Formula & Space group & System & Method & Remark & Result \\
\hline
NbP & I41md & free-standing 1.17 nm thick (100) film, 7 atomic layers & RPBE on rescaled r²SCAN geometries & functionals differ widely on its moments & DOS at E$_{F}$ 0.481 states/(eV atom) \\
cubic W & Im$\bar{3}$m, No. 229 & randomly distributed substitutional Si on W sites, concentration of 3.0 per 100 host sites & r²SCAN on PBEsol geometries & - & DOS at E$_{F}$ 0.38 states/(eV atom) \\
RhAl & Pm-3m & free-standing 1.16 nm diameter [100] nanowire, 24 atoms per repeat, as Al12Rh12 & PBEsol on rescaled r²SCAN geometries & - & DOS at E$_{F}$ 0.401 states/(eV atom) \\
orthorhombic RhSi & Pnma, No. 62 & randomly distributed substitutional Si on Rh sites, 6.0 defects per 100 lattice sites, i.e. 12% of the Rh sublattice & PBEsol & a cell changed shape, which a film might not allow & DOS at E$_{F}$ 0.25 states/(eV atom) \\
cubic Ir & Fm$\bar{3}$m, No. 225 & randomly distributed substitutional P on Ir sites, concentration of 12.0 per 100 host sites & PBEsol & many defects may have changed form on relaxing; not fully relaxed & DOS at E$_{F}$ 0.86 states/(eV atom) \\
cubic CoSi$_{2}$ & Fm$\bar{3}$m, No. 225 & free-standing (110) slab, 0.75 nm thick,, slab of 4 atomic layers, ordered F adlayer (5 atoms/nm²) on the top surface & PBEsol on rescaled r²SCAN geometries & - & N(E$_{F}$) per atom of the conductor 0.477 states/(eV atom) \\
tetragonal NbAs & I4$_{1}$md, No. 109 & free-standing (001) slab, 2.36 nm thick,, asymmetric slab of 16 atomic layers, Nb-terminated top surface & r²SCAN & magnetic here, unlike the bulk, perhaps spuriously & DOS at E$_{F}$ 0.218 states/(eV atom) \\
cubic NiAl & Pm$\bar{3}$m, No. 221 & free-standing wire, 0.65 nm across and running along [111],, wire stoichiometry Al$_{7}$Ni$_{7}$, 14 atoms in the 1D unit cell & RPBE on rescaled r²SCAN geometries & - & DOS at E$_{F}$ 0.540 states/(eV atom) \\
tetragonal TiAl & P4/mmm, No. 123 & Ti lattice sites left vacant at random, 5.9 defects per 100 lattice sites, i.e. 12% of the Ti sublattice & PBEsol & a cell changed shape, which a film might not allow & DOS at E$_{F}$ 0.89 states/(eV atom) \\
cubic TaC & Fm$\bar{3}$m, No. 225 & randomly distributed substitutional Si on Ta sites, 2.9 defects per 100 lattice sites, i.e. 6% of the Ta sublattice & PBEsol & - & DOS at E$_{F}$ 0.27 states/(eV atom) \\
tetragonal Al$_{3}$V & I4/mmm, No. 139 & randomly distributed substitutional Al on V sites, D0₂₂-type, defect concentration 25% on the vanadium sublattice, 6.2 per 100 sites overall & r²SCAN on PBEsol geometries & - & DOS at E$_{F}$ 0.32 states/(eV atom) \\
tetragonal Al$_{3}$Nb & I4/mmm, No. 139 & atomic site-swapping disorder, DO22 structure, LRO = 0.75, vs. 1 when fully ordered and 0 for random site occupancy & PBEsol & - & DOS at E$_{F}$ 0.37 states/(eV atom); energy per atom relative to the perfect crystal 0.161 eV per atom \\
cubic CoSi & P2$_{1}$3, No. 198 & free-standing (111) slab, 0.51 nm thick,, asymmetric slab of 8 atomic layers, Co-terminated top surface cut 0.71 Å above the next Si layer & RPBE on rescaled r²SCAN geometries & a lower magnetic state may have been missed; functionals differ widely on its moments & DOS at E$_{F}$ 0.722 states/(eV atom) \\
ZrN & Fm-3m & free-standing 0.61 nm diameter [110] nanowire, 8 atoms per repeat, as Zr4N4 & PBEsol on rescaled r²SCAN geometries & - & broadened density of states at the Fermi level (E$_{F}$ in the band gap) 0.0802 states/(eV atom) \\
amorphous phase of Cu$_{80}$N$_{20}$ & - & prepared by the melt-quenching technique & PBEsol & some light atoms bonded to each other; partly a metal with trapped N2 molecules; its elements have begun to separate, so it may depend on the cell's size; not fully relaxed; a learned potential made the glass & density of states at the Fermi energy N(E$_{F}$) 0.27 states/(eV atom) \\
hexagonal Ru & P6$_{3}$/mmc, No. 194 & free-standing (0001) slab, 1.71 nm thick,, slab of 8 atomic layers, ordered H adlayer (7.9 atoms/nm²) on the top surface & r²SCAN & - & N(E$_{F}$) per atom of the conductor 0.886 states/(eV atom) \\